Calculated properties

[HSE] SrCu2Sn2 (C2/m), r2SCAN structure, axes b < c < a: mean Fermi velocity vF = 8.82 ×10⁵ m/s
[GGA-PBEsol] bismuth iridate (Bi2Ir2O7) (Fd-3m), r2SCAN-relaxed structure: mean Fermi velocity vF = 3.24 ×10⁵ m/s
[HSE] D022 titanium trialuminide (I4/mmm), r2SCAN-relaxed structure: mean Fermi velocity vF = 6.82 ×10⁵ m/s
[HSE] YIrGe (Pnma), r2SCAN structure, axes b < a < c: mean Fermi velocity vF = 4.30 ×10⁵ m/s
[HSE] MoSi2-type TaNi2, r2SCAN-relaxed structure (remark: the lattice has imaginary phonons at 295 K in one or more functionals): mean Fermi velocity vF = 6.36 ×10⁵ m/s
[GGA-PBEsol] fluorite-type PtSn2, r2SCAN-relaxed structure: mean Fermi velocity vF = 9.77 ×10⁵ m/s
[r2SCAN + spin-orbit coupling] BaIrGe3 (I4mm), r2SCAN-relaxed structure: mean Fermi velocity vF = 6.09 ×10⁵ m/s
[GGA-PBEsol] sodium thallide (NaTl) (Cmcm), DFT structure at the r2SCAN level, a axis longest and c shortest: mean Fermi velocity vF = 8.03 ×10⁵ m/s
[LAK] Rb2Hg7 (P-3m1), r2SCAN structure: mean Fermi velocity vF = 6.79 ×10⁵ m/s
[r2SCAN + spin-orbit coupling] LaPd (Cmcm), r2SCAN cell and atomic positions, with b > c > a: mean Fermi velocity vF = 5.74 ×10⁵ m/s
[r2SCAN + spin-orbit coupling] Ti3Rh2In3 (P-62m), r2SCAN-relaxed structure: mean Fermi velocity vF = 3.29 ×10⁵ m/s
[r²SCAN] SnNb3S6 (P6_322), r2SCAN-relaxed structure: mean Fermi velocity vF = 3.84 ×10⁵ m/s
[r2SCAN + spin-orbit coupling] B2 MgAu, r2SCAN-relaxed structure: mean Fermi velocity vF = 14.1 ×10⁵ m/s
[r²SCAN] Ti2TlC MAX phase, r2SCAN-relaxed structure: mean Fermi velocity vF = 5.37 ×10⁵ m/s
[r2SCAN + spin-orbit coupling] ZrCd (P4/nmm), r2SCAN-relaxed structure: mean Fermi velocity vF = 5.66 ×10⁵ m/s
[r2SCAN + spin-orbit coupling] Al5Mo (R-3c), r2SCAN-relaxed structure: mean Fermi velocity vF = 6.83 ×10⁵ m/s
[LAK] La3Ta2N6 (I4/mmm), r2SCAN-relaxed structure: mean Fermi velocity vF = 6.22 ×10⁵ m/s
[r2SCAN + spin-orbit coupling] Hf4CuP (P4/mcc), r2SCAN-relaxed structure: mean Fermi velocity vF = 3.06 ×10⁵ m/s
[HSE] Zr2PdH2 (I4/mmm), r2SCAN-relaxed structure: mean Fermi velocity vF = 5.08 ×10⁵ m/s
[GGA-PBEsol] YRu4Sn6 (I-42m), r2SCAN-relaxed structure: mean Fermi velocity vF = 1.79 ×10⁵ m/s
[LAK] Ca4Pd4Si3 (C2/c), r2SCAN structure, axes b < c < a: mean Fermi velocity vF = 4.29 ×10⁵ m/s
[HSE] Mg4Rh7As6 (Im-3m), r2SCAN-relaxed structure: mean Fermi velocity vF = 3.98 ×10⁵ m/s
[r²SCAN] YCu4Al8 (I4/mmm), r2SCAN-relaxed structure: mean Fermi velocity vF = 7.13 ×10⁵ m/s
[GGA-PBEsol] Lu4Ru7Ge6 (Im-3m), r2SCAN-relaxed structure: mean Fermi velocity vF = 2.39 ×10⁵ m/s